Formula  System  Theory  Remark  net energy change of the relaxed slab plus any departed species at rest, relative to the pristine slab and the free projectile [eV]
surface-fluorinated monoclinic HfO2(-111) (F areal density 18.3 nm⁻²)  one impact of a neutral 25 eV Cl atom, incident along the normal, on a line that passes 1.14 Å from F 1.0 Å above the top and 1.30 Å from Hf 0.5 Å below the top, slab at 0 K  r2SCAN+rVV10 on r2SCAN geometries  not checked against measurements; one trajectory, not a mean; too near zero to tell its sign  0.03
initially clean buckled-dimer Si(100)-p(2×2) with 10.2 Cl atoms added per nm²  one impact of a neutral 35 eV Ar atom, incident along the normal, on a line that passes 1.55 Å from Cl 0.7 Å below the top and 1.81 Å from Cl 1.9 Å below the top, slab at 0 K  r²SCAN  not checked against measurements; a longer run might end differently; one trajectory, not a mean  4.11